formula	case	method	remark	²⁷Al CQ [MHz]	net unpaired spin inside the atomic Voronoi polyhedron [electrons]
alpha-Al₂O₃	nearest-neighbor V_Al–Si_Al pair, charge +1, spin 3/2, about C3 symmetry, nucleus: Al with 6 O at 1.80 to 2.07 Å, 1.94 Å from the atom with the most spin, mean of 3 alike	PBEsol on HSE06 geometries	the ground state is unsure	2.08	-0.004